Calculated properties

formula	system	method	result
polar Pca2₁ phase of Hf0.5Zr0.5O2 with 3.12 cat.% Sr and compensating vacancies on 1.56% of O sites	(111) thin film under -3% biaxial strain, one quasirandom Zr16Hf15SrO63 supercell	r²SCAN+rVV10	ECN of Sr 6.3; average first-shell bond length of Sr 2.417 angstrom; ECN of Hf 6.6; average first-shell bond length of Hf 2.106 angstrom; ECN of Zr 6.7; average first-shell bond length of Zr 2.122 angstrom
Pca2₁ HfO2 with 6.25% Sr on cation sites and compensating vacancies on 3.12% of O sites, dopants filling adjacent cation planes perpendicular to the b axis in turn	Hf30Sr2O62 supercell, zero stress	r²SCAN+rVV10	ECN of Sr 6.9; average first-shell bond length of Sr 2.476 angstrom; ECN of Hf 6.5; average first-shell bond length of Hf 2.122 angstrom; ECN of O 3.3; average first-shell bond length of O 2.124 angstrom
P42/nmc tetragonal ZrO2, Sr on 3.12% of cation sites, compensating O vacancies on 1.56% of O sites	in-plane lattice fixed to the polar phase's (001) plane at 0% biaxial strain, most stable orientation of this phase, one Zr31SrO63 special quasirandom structure	r²SCAN+rVV10	ECN of Sr 6.8; average first-shell bond length of Sr 2.445 angstrom; ECN of Zr 6.4; average first-shell bond length of Zr 2.144 angstrom; ECN of O 3.2; average first-shell bond length of O 2.147 angstrom
vacancy-compensated Sr-doped HfO2 in the antipolar Pbca structure, 3.12% Sr on cation sites, 1.56% V_O on O sites	in-plane lattice fixed to the polar phase's (001) plane at -1% biaxial strain, most stable orientation of this phase, one Hf31SrO63 special quasirandom structure	r²SCAN+rVV10	ECN of Sr 6.3; average first-shell bond length of Sr 2.439 angstrom; ECN of Hf 6.7; average first-shell bond length of Hf 2.124 angstrom; ECN of O 3.4; average first-shell bond length of O 2.124 angstrom
P21/c ZrO2 with 6.25% Sr on the cation sublattice, 3.12% compensating vacancies on the O sublattice and sequential dopant filling of adjacent (010) cation planes (indexed in the polar cell)	Zr30Sr2O62 supercell, zero stress	r²SCAN+rVV10	ECN of Sr 5.9; average first-shell bond length of Sr 2.430 angstrom; ECN of Zr 6.5; average first-shell bond length of Zr 2.136 angstrom; ECN of O 3.3; average first-shell bond length of O 2.141 angstrom